Simulation summary

Q: What does HSE06 give for a Ga vacancy near the interface of Al2O3 on GaN(0001) (6.1 Å into the GaN from interface 1, the Ga face, (0001), of GaN against Al2O3, at a site bonded to 4 N) (remark: one site in one model; a broken-symmetry spin state)?
A: The net spin moment, q = +1 is 0.00 Bohr magnetons, the shortest N-N distance across the vacancy in charge state +1 is 3.49 Å and the largest Hirshfeld-projected spin on any one atom, an N atom, charge state +1 is 0.76 Bohr magnetons.

Task: estimate the r2SCAN-D4//ωB97X-D3(BJ) result for the metathesis reaction Al(CH3)2Cl + AlI3 → Al(CH3)ClI + Al(CH3)I2 in the gas phase (remark: not checked against measurements).
Answer: heat of reaction ΔH at 298 K -13.1 kJ/mol

Q: What does transition-state theory on r2SCAN+rVV10 give for the reaction H* + H* → H2(g) (recombinative desorption) at two neighbouring atoms of a step's edge (Si-H and Ge-H) on hydrogen-passivated silicon (001) 2×1 surface having SB steps without rebonded edge atoms (4.73 nm² cell) (remark: this method missed its lab check on barriers; a spin crossing wasn't calculated; a state with two lone dangling bonds may have a lower, spin-polarized form)?
A: The lg(k/s⁻¹) at 400 °C is -2.2, the lg(k/s⁻¹) at 600 °C is 1.6, the lg(k/s⁻¹) at 800 °C is 4.0 and the lg(k/s⁻¹) at 1000 °C is 5.6.

Q: What does r2SCAN+rVV10 give for AlMe3 adsorbed on bare α-quartz SiO2(0001), closed by siloxane bridges (coverage 0.70 per nm², intact)?
A: The Q_Bader(adsorbate), net is 0.03 e and the vacuum level shift ΔE_vac due to adsorption is 0.36 eV.

Task: estimate the optB88-vdW//rev-vdW-DF2 result for the decomposition C2H6* → C2H5* + H* over Al-terminated γ-TiAl(110) (remark: not checked against measurements).
Answer: reaction energy at infinite separation of the adsorbed species 0.16 eV

Task: estimate the a collision-limit estimate on ωB97M-V//PBE0-D3(BJ) result for the gas-phase reaction TiCl2(NH2)2 → TiCl(NH2)2 + Cl (remark: not checked against measurements).
Answer: log10 of an upper bound on the high-pressure rate constant in s⁻¹ at 200 °C -26.7, log10 of an upper bound on the high-pressure rate constant in s⁻¹ at 300 °C -19.1 and log10 of an upper bound on the high-pressure rate constant in s⁻¹ at 400 °C -13.8

Task: estimate the LAK on r2SCAN geometries result for an O atom (bonded to 1 In and 3 Zn; 2.71 Å from the defect) at an O vacancy holding two H (charge +2; as one H on metal and a hydroxyl; the missing O was bonded to 2 In and 2 Zn; nearest metals Zn at 1.8 Å, Zn at 2.3 Å, In at 2.5 Å, In at 2.6 Å and Zn at 2.8 Å) in amorphous oxide of In and Zn in the atomic ratio 1:3 (remark: such values missed their lab check; a learned potential made the glass; the sign means little, as η is near 1).
Answer: NQCC C_Q for ¹⁷O 2.22 MHz

Q: What does DD-PBE0 on HSE06 geometries give for a defect pair of Mg substituting for Al and a H interstitial defect in α-Al2O3 (charge +1, spin 1/2, about C1 symmetry, nucleus: Al with 6 O at 1.84 to 2.05 Å, 1.99 Å from the atom with the most spin) (remark: this charge is never the stable one; the isotropic part lacks core polarization)?
A: The isotropic hyperfine parameter a for ²⁷Al is -12.9 MHz and the ²⁷Al dipolar hyperfine coupling b (A∥ = a_iso + 2b) is 1.02 MHz.

Task: estimate the optB88-vdW//rev-vdW-DF2 result for an adlayer of dmbd on Al-terminated RuAl(100) (1.61 nm² cell, dmbd: 2,3-dimethylbutadiene) (remark: not checked against measurements; at best metastable in rev-vdW-DF2; a forced packing, past saturation).
Answer: ΔE_ads per adsorbate (mean, 5.0 nm^-2, negative = exothermic) 0.47 eV

Task: estimate the rev-vdW-DF2 result for Ta_Ir in Ir(111) (site depth 2.2 Å) (remark: this method missed its lab check on pure metals).
Answer: substitution energy E_sub (Ta on the Ir site, elemental solid reference states) -2.85 eV and E_seg (vs. equivalent site 4.4 Å deep, negative when this site is preferred) -0.61 eV

Q: What does r2SCAN + spin-orbit coupling give for MoSi2-type Hf2Cu (I4/mmm) (r2SCAN structure)?
A: The product of bulk resistivity and electron mean free path for current along a, with constant mean free path is 16.6 ×10⁻¹⁶ Ω m², the ρ₀λ product along c (constant mean free path approximation) is 30.8 ×10⁻¹⁶ Ω m² and the ρ0λ from the directionally averaged conductivity in the constant-mean-free-path approximation is 19.6 ×10⁻¹⁶ Ω m².

Task: estimate the DD-PBE0 on r2SCAN geometries result for an interstitial Rb atom in fluorinated silicate glass (SiOF) containing 7% F (charge +1, mean over cells) (remark: not checked against measurements; the glass is a bond-switching model).
Answer: ΔE‡ for 10 Å migration from the lowest-energy site 1.33 eV

Task: estimate the r2SCAN + a Boltzmann size-effect model result for Li2PdIn (F-43m) ((111) top surface, current along [10-1], single crystal with fully diffuse surfaces) (remark: not checked against measurements; its bulk resistivity comes from a calculation that missed its lab check).
Answer: line resistivity at 295 K (5 nm CD, aspect ratio 1) 26.9 uOhm cm, line resistivity at 295 K (10 nm CD, aspect ratio 1) 17.4 uOhm cm and line resistivity at 295 K (20 nm CD, aspect ratio 1) 12.6 uOhm cm

Task: estimate the PBEsol ΔSCF on r2SCAN+rVV10 geometries result for a surface Mo atom (bonded to H and 10 Mo; level with the adsorbate-free surface's top heavy atom; one of 2 alike) beside the adsorbed product of the step Et* → CH2=CH2* + H* (earlier: Et is adsorbed alone) on clean Mo(110) (coverage 0.89 per nm²) (remark: the product may have lower forms).
Answer: Mo 3d5/2 binding energy (referenced to the Fermi level, calibrated to one measured line) 227.71 eV and Mo 3d5/2 relative binding energy (substrate line set to zero) -0.19 eV

Q: What does PBE0-D3(BJ)//ωB97X-D3(BJ) give for dissociative electron capture by gaseous CuF(OH) to form the CuF⁻ anion and neutral OH (remark: not checked against measurements; the double hybrid and the other functionals disagree)?
A: The thermodynamic threshold (T = 0 K) is 1.60 eV.

Task: estimate the DLPNO-CCSD(T)/CBS//B3LYP-D4 plus ωB97M-V/SMD solvation result for the Si–C cleavage reaction of Si(OH)F2-CH2SiH3 (a cluster modeling SiC or SiCO) with HF in water (3 further explicit waters, etchant at 1 mol/L, associative path) (remark: this method missed its lab check).
Answer: activation free energy at 25 °C (largest rise from the reactants or any earlier minimum) 156.4 kJ/mol and log10 of the pseudo-first-order Eyring rate constant per bond in s⁻¹ at 25 °C and 1 mol/L etchant -14.6

Task: estimate the scalar-relativistic MP2 result for an isolated pair of neutral Sb and Ir atoms (lowest electronic state found, classical scattering by the repulsive part of the potential, by centre-of-mass energy) (remark: not checked against measurements).
Answer: MTCS at 100 eV 5.65 Å² and MTCS at 300 eV 3.77 Å²

Q: What does PBEsol ΔSCF on r2SCAN+rVV10 geometries give for an N atom (in C6H18HfN3; bonded to 2 C and Hf, and to Ru of the surface; one of 2 alike) of the adsorbed product of the step Hf(NMe2)4 → Hf(NMe2)3* + NMe2* on clean Ru(0001) (coverage 0.99 per nm²) (remark: not checked against measurements; the product may have lower forms)?
A: The BE(N 1s) + Φ(adsorbate-free surface) − BE(N 1s, N bonded to 2 C and Hf in Hf(NMe2)4 gas) is 0.79 eV.

Q: What does ωB97X-D3(BJ) give for gaseous Zr(NH2)3(NMe2) (name: triamido(dimethylamido)zirconium)?
A: The shortest distance from the central zirconium atom to a ligand nitrogen atom is 2.027 Å, the longest Zr–N distance from the central atom to a ligand is 2.060 Å, the N-Zr-N bond angle (min.) is 107 degrees and the maximum N-Zr-N angle is 113 degrees.

Q: What does optB88-vdW//rev-vdW-DF2 give for the bond-breaking step that turns adsorbed CH3C(CH3)NH into adsorbed CH3C(CH3)N plus hydrogen adatom on Co/Si-terminated CoSi(100) (remark: not checked against measurements)?
A: The reaction energy at infinite separation of the adsorbed species is 0.09 eV.

Task: estimate the r²SCAN result for amorphous SiOₓ (x = 1.5) containing one interstitial Na atom (charge +1, mean over cells) (remark: the glass is a bond-switching model).
Answer: net spin moment at the start of migration 0 Bohr magnetons, nearest-neighbor distance of Na in the initial state of migration 2.46 Å and strain energy of the amorphous host at the initial state of the hop 0.38 eV

Q: What does ωB97X-D3(BJ) give for gaseous ScCp3⁻ (doublet, anion of: tris(cyclopentadienyl)scandium)?
A: The ZPE is 6.836 eV.

Task: estimate the LDA result for few-layer MoS2 (8 layers, stacked AbA/BcB/CaC/AbA/BcB/CaC/AbA/BcB) (sites lettered from the bottom, anions in capitals) (remark: not checked against measurements; the LDA lacks long-range dispersion).
Answer: Eb per interface 12.54 meV/Å^2

Q: What does PBEsol give for GaN (wurtzite), Mg content 25% and Ta content 12.5% of cation sites (stress-free, one quasi-random Ga30Mg12Ta6N48 cell, uniform polarization reversal through the layered hexagonal structure) (remark: not checked against measurements)?
A: The ΔEsw (switching barrier) is 195.4 meV per formula unit, the E_reversed − E_initial (dopants fixed in place) is 1.4 meV per formula unit and the Ps = ΔP/2 along the c axis is 125.1 μC/cm².